First-principles data

lead cadmium sulfide PbCd2S3 in Cc, no. 9 by HSE06@PBE => calculated energy band gap 2.57 eV
SnCdSSe in P4/mmm, no. 123, P = 2 GPa by PBE => relative volume variation -3.171 %